Computed values

SOGGA predicts that TiRu2RhAl2 (No. 99) has an average volume per atom of 13.4 Å³/atom.
PET-OMat-S+D3(BJ) (machine-learned potential) gives beta-indium(II) selenide (+1% uniaxial deformation along [1-100]) an average volume per atom of 29.7 Å³/atom.
B3PW91 gives zinc-blende mercury(II) telluride (under uniaxial strain of -1.5% in the [110] direction, other dimensions fixed) a uniaxial stress (+ tensile, − compressive) of -0.959 GPa.
rSCAN gives Si2S3O (No. 5) ((010) biaxial strain, ε = +1%) a theoretical electronic band gap of 3.78 eV.
r2SCAN predicts that TaMnFeSn (F-43m) (remark: doubtful) has an electron effective mass m* of 1.62 mₑ.
r²SCAN+SOC predicts that CaPtAsN (No. 129) has a mean density of states in a window of roughly ±0.2 eV centred on EF of 0.422 states/eV per atom.
r²SCAN+rVV10 gives monoclinic magnesium wolframate ((001) biaxial strain, ε = +0.8%) an E_strained − E_unstrained of 1.153 meV atom⁻¹ and an average in-plane normal stress (+ tensile, − compressive) of 2.112 GPa.
PBEsol+DMFT predicts that YNi3Cu2 (No. 191) has a largest paramagnetic-state d-shell local moment at long times of 0.112 μB, a largest instantaneous d-electron local moment of 1.000 μB and a ratio of the quasiparticle effective mass to the band mass of 1.477.
evGW@r²SCAN predicts that Tl3TeBr (No. 12) ((100) biaxial strain, ε = +3%) has a theoretical Eg^dir of 1.275 eV.
AM05 gives Rb2SnF2Cl4 (No. 12) an electron effective mass m* of 0.80 mₑ.
LDA predicts that CsNaLiTaS4 (I-4) has an average volume per atom of 25.7 Å³/atom.
r2SCAN gives Al4BAs5 (No. 160) a hole effective mass (harmonic mean over directions) of 0.214 mₑ.